When CuGeAsTe(0001) (R3m) is calculated with the study of adsorption in HSE06 (starting from r2SCAN+rVV10's structures), the adsorption energy of COOH by HSE06 is -0.66 eV.